Simulation summary

1. ordered Mg0.5Cd0.5S (Pmmn), (010) slab, film thickness 10.6 Å: PBEsol ionization energy 5.39 eV
2. potassium rhodium telluride (KRhTe2) (P-3m1): r²SCAN+rVV10 computed largest gap near EF 0.675 eV, computed energy gap between occupied and unoccupied states 0.675 eV